Calculated properties

[DFT (r2SCAN)] PdCu (space group Pm-3m), under (110)[1-11] shear, all other stress components relaxed (remark: this method missed its lab check; so low a stress is rough, and there may be a later peak; in r2SCAN an instability sets in before the peak): ideal shear strength τ_max (first peak of true stress vs. strain) = 1.41 GPa, normalized ideal shear strength τ_max/G = 0.052
[rev-vdW-DF2] dissociation of adsorbed CH3CH2I into adsorbed C2H5 and I on CH3-precovered Ru(0001) (5.9 CH3 per nm²), periodic surface cell of 1.02 square nanometres (remark: this method missed its lab check on clean surfaces' barriers; any barrier to entering the layer is left out): apparent activation barrier, referenced to the gas-phase reactant = -0.66 eV
[hybrid DFT (HSE06)] wurtzite AlN (space group P63mc), Ga on Al's site next to a vacancy of Al, net spin 2 μB at charge +1 and 3 μB at charge 0 (remark: may be a broken-symmetry spin state; such barriers missed their lab check, and real ones can be far lower): classical thermal barrier for hole capture from the 1D configuration-coordinate model, starting charge state 0 = 0.18 eV, Marcus barrier for hole capture in charge state 0 = 0.18 eV
[harmonic transition-state theory on r2SCAN+rVV10//rev-vdW-DF2] reaction Si2Cl6* → 2 SiCl3* on Co/Si-terminated CoSi(100) precovered with 20.5 Co per nm², periodic surface cell of 1.17 square nanometres (remark: the same calculation in rev-vdW-DF2 missed its lab check on clean surfaces' barriers; the energy of spin polarization is rev-vdW-DF2's; the path may rise further; only an estimate, as no saddle converged; the slab's lower magnetic state isn't used; may be too fast, as any rise to the separated fragments isn't counted; further bonds break past the saddle): log10 of the fraction of gas-phase collisions with the surface that lead to reaction at 300 °C = 0.0
[DD-r2SCAN + one-dimensional multiphonon theory with HSE06 coupling] wurtzite ZnO (space group P63mc), Ag on Zn's site next to a vacancy of O, net spin 0 μB at charge +1 and 1 μB at charge 0 (remark: one charge is never the lowest (negative U); from an extrapolated curve; near or past the s-wave limit, so it only shows fast capture; such values missed their lab check badly, and real capture can be far faster): direct NMP electron capture cross section, 300 K, charge state +1 = 4.2e-12 cm²
[ωB97M-V//ωB97X-D3(BJ)] gas-phase dissociative ionization e⁻ + CoCp(C4H6) → CoCp + 1,3-C4H6⁺ + 2 e⁻, ligand: butadiene (remark: not checked against measurements): thermochemical threshold at 0 K = 10.91 eV
[DD-PBE0 on HSE06 geometries] monoclinic hafnium oxide (space group P2_1/c), pair made of niobium incorporated on the hafnium sublattice and strontium incorporated on the hafnium sublattice, charge -2, spin 1/2, about C1 symmetry, nucleus: Nb with 7 O at 1.93 to 2.32 Å, part of the defect and with the most spin (remark: transition-metal guests' couplings missed their lab check; the orbital term is left out, and may be large): dipolar ⁹³Nb hyperfine coupling T (A∥ = A_iso + 2T) = -101 MHz
[ωB97M-V/C-PCM//B3LYP-D4] In–As bond cleavage in In(OH)2(H2O)-AsH2 (a cluster model of InAs) by OH⁻ in aqueous solution, without additional explicit water molecules, etchant 1 mol L⁻¹, hydrolysis route (remark: this method missed its lab check; the metal has fewer neighbors than in many solids, so may react far more easily than its film; the metal may hold too few waters; with so few waters the barrier may be far off; ωB97M-V's barriers on metals are below measured ones): Gibbs free energy barrier at 25 °C (largest rise from the reactants or any preceding minimum) = 104.7 kJ/mol, lg(k/s⁻¹) per bond from Eyring theory at 25 °C and c(etchant) = 1 mol/L = -5.6
[transition-state theory on PBEsol] one Ag adatom on strained Pt(111) (εxx = εyy = +3%) (remark: not checked against measurements): hopping rate per path in the easiest direction at 25 °C = 4.3e+09 s⁻¹, hopping rate per path in the easiest direction at 100 °C = 1.4e+10 s⁻¹, hopping rate per path in the easiest direction at 250 °C = 5.7e+10 s⁻¹
[DFT (PBEsol)] zinc-blende AlAs (space group F-43m), Cr on Al's site, charge -1, 4 unpaired electrons (remark: from a small supercell, whose images affect the defect strongly; sensitive to a small gap between the defect's levels): force constant k of the Cr–As stretch (4 nearest As atoms) = 5.9 eV/Å²
[r2SCAN+rVV10 on rev-vdW-DF2 geometries] bare (100)-oriented MgO surface, ordered monolayer of the alcohol C10H5F17O (R-OH → RO* + H*, R = 1H,1H,2H,2H-perfluorodecyl, H* on a surface anion), areal density 2.84 nm⁻², 1-molecule supercell (remark: this kind of calculation missed its lab check; such changes were mostly too negative; protons moved, so the layer isn't quite the equation's product): coating-induced vacuum level shift without band bending = 0.12 eV
[HSE06-D3(BJ)//r2SCAN+rVV10] hydroxylated rutile SnO2 (110) surface with terminal and bridging OH densities of 4.7 and 4.7 nm⁻² respectively, reaction OH* + NH3 → NH2* + H2O (surface group's replacement), 1.29 nm² simulation cell (remark: not checked against measurements; other bonds change too; sensitive to the slab's thickness): energy of the separated products relative to the separated reactants = -0.10 eV, desorption energy of the gaseous product = 0.19 eV